{"compound": "C on Si's site near the interface of nitrided SiO2 on the polar faces of 4H-SiC", "system": "2.7 Å into the amorphous SiO2 from interface 2, the C face, (000-1), of 4H-SiC against nitrided SiO2, at a site bonded to 4 O, Fermi level at the VBM of 4H-SiC, against graphite and Si", "method": "r²SCAN", "remark": "one site in one model; not checked against measurements", "E_f (q = 0) [eV]": 6.97}
{"compound": "iridium", "space_group": "#225", "system": "[001]-oriented step edge on the (110) face, unreconstructed, one layer high", "method": "RPBE on rescaled PBEsol geometries", "remark": "not checked against measurements; not converged with the slab's thickness or the k-mesh; not resolved from the numerical error", "prefactor A of the repulsive energy per unit length A/w² between steps a distance w apart [meV Å]": 364}
{"compound": "AlHI2_ads → AlHI_ads + I_ads on aluminum-terminated Ni2Al3(10-11)", "method": "RPBE//rev-vdW-DF2", "remark": "this method puts whole depositions too far uphill", "Δ_rE for separately adsorbed species [eV]": -0.42}
{"compound": "the reaction AlI3* → AlI2* + I* on Al/Rh-terminated RhAl(110) precovered with 15.8 Rh per nm²", "system": "1.01 nm² cell", "method": "RPBE//rev-vdW-DF2", "remark": "the surface itself rearranges", "apparent activation barrier, referenced to the gas-phase reactant [eV]": -2.90}
{"compound": "clean RuAl(110) surface", "system": "ordered monolayer of the carboxylic acid C12H25NO2 (R-COOH → RCOO* + ½ H2, R = 11-aminoundecyl)", "method": "r2SCAN+rVV10 on rev-vdW-DF2 geometries", "remark": "this kind of calculation missed its lab check; r2SCAN+rVV10's magnetism here may be an artefact", "grafting density σ with minimum energy per molecule (σ = 3.19, 3.99 or 5.32) [molecules/nm²]": 5.32}
{"compound": "bare C54-TiSi2(001)", "system": "Mo atom (in Cl2MoO; bonded to O and 2 Cl, and to 2 Si and 2 Ti of the surface) of reacted MoOCl4 (split into Cl2Mo (on Si and Ti), O (on Si and Ti) and 2 × Cl (on Ti)), coverage 0.64 per nm²", "method": "RPBE ΔSCF on r2SCAN+rVV10 geometries", "remark": "not checked against measurements; the thin slab distorts; the surface is metastable, as it has a lower form; other products may be lower; less sure for a transition metal in a compound", "vacuum-referenced Mo 3d5/2 BE shift (WF of the adsorbate-free surface added) from Mo coordinated to O and 4 Cl in MoOCl4 vapor [eV]": -8.27}
{"compound": "m-hafnium dioxide", "system": "nearest-neighbor W_{Hf}–Si_{Hf} pair, charge -2, spin 1, about C1 symmetry, nucleus: O with 1 Si at 1.70 Å and 2 Hf at 2.13 to 2.15 Å, 4.6 Å from the atom with the most spin", "method": "r2SCAN on HSE06 geometries", "remark": "may be spin-contaminated", "quadrupolar coupling constant χ of oxygen-17 [MHz]": 2.48, "local spin population from Voronoi analysis [electrons]": -0.045}
{"compound": "gaseous WOCl4(py)", "system": "name: tetrachlorooxo(pyridine)tungsten", "method": "ωB97M-V without VV10//ωB97X-D3(BJ)", "net dipole moment [D]": 6.45}
{"compound": "a-In–Ga–Zn–O with cation ratio In:Ga:Zn = 4:1:1", "system": "In atom (bonded to 5 O; to 6 O without the defect; 2.51 Å from the defect) at an O vacancy (charge +2; the missing O was bonded to 4 In; nearest metals In at 2.2 Å, In at 2.5 Å, In at 2.5 Å, In at 2.6 Å and In at 3.1 Å)", "method": "r²SCAN", "remark": "not checked against measurements; a learned potential made the glass; without the cell's charged background, about 0.2 eV higher per unit of positive charge; with the core hole its sign may differ", "In 1s XPS binding energy shift (initial-state approximation) referenced to the mean of all In sites in the defect-free film [eV]": 0.42, "In 1s binding energy shift in the initial-state approximation, relative to the same atom without the defect [eV]": 0.55}
{"compound": "MoF5 adsorbed on the Si-terminated Mo3Si(110) surface pre-covered by 14.8 H nm⁻²", "system": "1.35 nm² cell", "method": "optB88-vdW//rev-vdW-DF2", "remark": "the same calculation in rev-vdW-DF2 missed its lab check on clean surfaces; the layer rearranges into a higher form than its reference, and a lower one may exist; it may split as it lands", "E_ad (negative = bound) [eV]": -2.60}
{"compound": "hafnium zirconate", "space_group": "#7", "system": "nearest-neighbor Va_{O}–Si_{Hf} pair, polar orthorhombic phase, Hf and Zr in alternate (001) planes, charge +1, spin 1/2, on the O site with 2 Hf and 2 Zr at a mean 2.19 Å, about C1 symmetry, nucleus: Zr with 6 O at 2.06 to 2.27 Å, 3.4 Å from the atom with the most spin", "method": "HSE06", "remark": "not checked against measurements; this charge is never the stable one", "quadrupole interaction constant eQV_zz/h for zirconium-91 [MHz]": 48.8, "quadrupolar asymmetry parameter η_Q": 0.84}
{"compound": "a-HfO2 between two Ti3AlC(001) contacts", "system": "O atom (bonded to 4 Hf at 2.04 to 2.56 Å; 3.2 Å from the defect's centre; 4.5 Å into the amorphous HfO2 from the electrode's outer plane) at F on O's site (1.8 Å into the amorphous HfO2 from the electrode's outer plane) in a stack", "method": "LAK ΔSCF on r2SCAN geometries", "remark": "atoms' shifts narrowly missed their lab check; one small model of the interface; the stack's own moments are left out; the shift's zero is unsure by a few tenths of an eV", "O 1s XPS chemical shift from the mean binding energy 3–5.5 Å from the metal electrode in defect-free amorphous HfO2 [eV]": -0.23}